Simulation summary

Task: estimate the transition-state theory on ωB97M-V//r²SCAN+rVV10 result for the reaction N-H* + SiMe2(NMe2)2 → N-SiMe2(NMe2)* + HNMe2 (SiMe2(NMe2)2 = bis(dimethylamino)dimethylsilane) on amorphous Si3N4 with 4.3 NH2 and 4.3 NH per nm² (1.16 nm² cell, gas at 10 Pa) (remark: r2SCAN+rVV10 missed its lab check on sticking probabilities; its edge-sharing tetrahedra may be unusually reactive; one patch of a glass that a learned potential made; the slab has a lower form).
Answer: log10 of the net rate per site in s⁻¹, ignoring competing reactions (150 °C) -11.3, log10 of the net rate per site in s⁻¹, ignoring competing reactions (250 °C) -9.7, log10 of the net rate per site in s⁻¹, ignoring competing reactions (350 °C) -8.6 and log10 of the net rate per site in s⁻¹, ignoring competing reactions (450 °C) -7.7

Task: estimate the transition-state theory on HSE06-D3(BJ)//r²SCAN+rVV10 result for the reaction HexSH → C6H13S* + H* (by S-H scission, opening one of the surface's Si-O bonds; HexSH = hexanethiol) on a-SiO2 with a surface OH coverage of 4.1 per nm² (1.45 nm² supercell, gas pressure 10 Pa) (remark: r2SCAN+rVV10 missed its lab check on sticking probabilities; a lower path may exist; one patch of a glass that a learned potential made; the product can fall back, so it assumes a further step that takes 1 s; the saddle covers only part of the step; the slab has a lower form; with estimated vibrations).
Answer: log10 of the net rate per site in s⁻¹, ignoring competing reactions (150 °C) -11.6, log10 of the net rate per site in s⁻¹, ignoring competing reactions (250 °C) -12.2, log10 of the net rate per site in s⁻¹, ignoring competing reactions (350 °C) -12.5 and log10 of the net rate per site in s⁻¹, ignoring competing reactions (450 °C) -12.8